DFT results

According to HSE, a tungsten dopant on a gallium site ($\mathrm{W_{Ga}}$) in zinc-blende gallium(III) nitride (1/16 substitution) (remark: doubtful: it includes the strain energy of another functional's geometry) has a substitution energy of 4.6 eV.

At the HSE level, a carbon dopant on a nitrogen site ($\mathrm{C_{N}}$) (site 4 of 5) in monoclinic In$_{3}$Ga$_{3}$N$_{5}$As [Cm, no. 8] (1/15 substitution) (remark: doubtful: it includes the strain energy of another functional's geometry) shows a substitution energy of 1.1 eV.

At the DFT-LDA level, a selenium dopant on a phosphorus site ($\mathrm{Se_{P}}$) (next to 3 Al and 1 In) in monoclinic InAl$_{2}$P$_{2}$Sb [Cm, no. 8] (1/12 substitution) (remark: doubtful: it includes the strain energy of another functional's geometry) shows a substitution energy of 0.4 eV.

At the r²SCAN level, a germanium dopant on a gallium site ($\mathrm{Ge_{Ga}}$) (site 2 of 8) in trigonal ordered GaP$_{0.625}$As$_{0.375}$ [P3m1, no. 156] (1/24 substitution) shows a substitution energy of 1.8 eV.

At the r²SCAN level, a gallium dopant on an indium site ($\mathrm{Ga_{In}}$) (next to 4 Au and 2 Ni) in triclinic NiAu$_{5}$In$_{4}$ [P$\bar{1}$, no. 2] (1/12 substitution) shows a substitution energy of 0.2 eV.

At the DFT-LDA level, a sulfur dopant on an oxygen site ($\mathrm{S_{O}}$) in ferroelectric LN (1/24 substitution) (remark: doubtful: it includes the strain energy of another functional's geometry) shows a substitution energy of 4.5 eV.

At the DFT-LDA level, an indium dopant on an aluminum site ($\mathrm{In_{Al}}$) in AuCu3-type uranium trialuminide (1/24 substitution) (remark: not the ground state) shows a substitution energy of 0.3 eV.

According to vdW-DF3-opt1, Pb substituting for Sb in Ti4C2SbP [P-6m2] (1 in 4) (remark: doubtful: it includes the strain energy of another functional's geometry) has a substitution energy of 0.4 eV.

According to GGA-PBEsol, an aluminum dopant on a magnesium site ($\mathrm{Al_{Mg}}$) (13-fold site) in hexagonal Mg$_{6}$CoSn$_{2}$ [P$\bar{6}$2m, no. 189] (1/18 substitution) (remark: doubtful) has a substitution energy of 0.2 eV.

According to GGA-PBEsol, Pd substituting for Co in WMoIr3Co3 [P-6m2] (1 in 9) has a substitution energy of 0.2 eV.

At the SevenNet-l3i5 (machine-learned potential) level, a chlorine dopant on a sulfur site ($\mathrm{Cl_{S}}$) (next to 3 In and 1 Mg) in rhombohedral MgMnIn$_{4}$S$_{8}$ [R3m, no. 160] (1/16 substitution) (remark: not the ground state) shows a substitution energy of -0.5 eV.

According to HSE, a manganese dopant on a zinc site ($\mathrm{Mn_{Zn}}$) in tetragonal Zn$_{2}$AlTe$_{4}$ [P$\bar{4}$2m, no. 111] (1/8 substitution) (remark: doubtful: it includes the strain energy of another functional's geometry) has a substitution energy of -0.4 eV.